At the MACE-MPA-0 (machine-learned potential) level, S substituting for N (next to 4 Ga) in Ga2AlN3 (P3m1) (under +4.5% of biaxial strain in the (0001) plane ({111} on the underlying cubic axes), 1 in 12) shows an energy of substitution of 0.91 eV.
According to MACE-MPA-0 (machine-learned potential), As substituting for Ge (next to 2 Si and 2 Sn) in SnSi3Ge4 (Pmm2) (1 in 16) has an energy of substitution of -0.15 eV.